Calculated properties

Formula, Space group, Case, Theory, Remark, Result
rock-salt neptunium monotelluride, -, -, PET-OMat-S (machine-learned potential), without LO-TO splitting, highest phonon wavenumber at q = 0 (without LO–TO splitting) 145 cm^-1
arsenic monosulfide, "Fm-3m, #225", -, rev-vdW-DF2, -, average Fermi velocity 11.64 10⁵ m/s; relative energy E_rel (reference: C2/c structure) 270.0 meV/atom
C4H6Cl10Ge4, "P-1, #2", -1% [010] uniaxial strain, r2SCAN+D3(BJ)-ATM, -, mean atomic volume 20 A^3/atom
Fe2InN, "P6_3/mmc, #194", -, PBEsol, -, mean density of states in a window of roughly ±0.2 eV centred on E_F 0.451 states/eV per atom; degree of spin polarisation around E_F -14.09 %; modulus of rigidity (Hill average) 82.25 GPa; aggregate Young's modulus Y (VRH) 214.7 GPa; C11 325.3 GPa; C12 147.5 GPa
ScMnFe2C, P4/mmm, -, PET-OMat-S (machine-learned potential), -, formation energy per atom -0.2 eV per atom
CrFePt2, "Pmm2, #25", -, TM, not the ground state; doubtful, mean density of states in a window of roughly ±0.4 eV centred on E_F 0.929 states/eV per atom; degree of spin polarisation around E_F 0.76 %; largest single-site spin moment (m_max) 2.789 μ_B
IrMn7, "Fm-3m, #225", -, MACE-MPA-0 (machine-learned potential), -, lowest optical phonon frequency at Γ (imaginary shown as negative) -63.42 cm^-1
BaNa2GeSSe3, "Cmm2, #35", -, PET-OMAD-S (machine-learned potential), -, bulk modulus 24 GPa